DFT results

O2 adsorbed on Al/Sc-terminated Al3Sc(111); optB88-vdW//rev-vdW-DF2 (remark: the same calculation in rev-vdW-DF2 missed its lab check; some starts fell apart, so it may be short-lived); adsorption energy (negative if bound) -3.84 eV; formation energy (against H2O(g) and H2(g)) 0.93 eV
Mo(C6H6)2 adsorbed on OH-terminated 4H-SiC(0001), with one OH on each top Si atom, non-dissociative adsorption, θ = 1.02 nm⁻²; RPBE-D3//r2SCAN+rVV10 (remark: not checked against measurements; the gap nearly closes, so it's sensitive to the cell and method; an idealized termination); adsorption energy (negative if bound) -0.55 eV
SiH4* on Cl-precovered Ru(0001), 6.9 Cl nm⁻², 1.02 nm² of surface per periodic cell; RPBE//rev-vdW-DF2 (remark: the same calculation in rev-vdW-DF2 missed its lab check on clean surfaces; it may split as it lands); adsorption energy (negative if bound) -0.15 eV
Si5H12 adsorbed on hydroxylated α-Al2O3(0001), with 15.3 bridging OH per nm², coverage 0.73 per nm², intact; r2SCAN+rVV10 (remark: not checked against measurements); adsorption energy (negative if bound) -0.51 eV